Simulation summary

crystal & space group & theory & density of states within about 0.2 eV of the Fermi level [states/eV per atom] \\
\hline
orthorhombic Cu$_{2}$HgPbSe$_{2}$Te$_{2}$ & No. 42 & AM05 & 0.319 \\